{"formula": "wurtzite AlN", "sg": "P63mc", "case": "Ca on Al's site next to Ca on Al's site, charge -1, spin 1/2, about Cs symmetry, nucleus: Al with 4 N at 1.84 to 1.89 Å, 1.84 Å from the atom with the most spin, mean of 2 alike", "xc": "HSE", "remark": "the isotropic part lacks core polarization", "isotropic ²⁷Al hyperfine coupling a [MHz]": -28.9, "axial ²⁷Al hyperfine coupling b (A∥ = a + 2b) [MHz]": 0.96}
{"formula": "theta-Al2O3", "sg": "C2/m", "case": "N on O's site next to a vacancy of Al, charge -3, spin 1/2, on the Al site with 4 O at a mean 1.77 Å and the O site with 3 Al at a mean 1.83 Å, about Cs symmetry, nucleus: Al with 4 O at 1.75 to 1.78 Å, 4.25 Å from the atom with the most spin", "xc": "HSE", "remark": "the isotropic part lacks core polarization", "isotropic ²⁷Al hyperfine coupling a [MHz]": 5.95, "axial ²⁷Al hyperfine coupling b (A∥ = a + 2b) [MHz]": 0.74}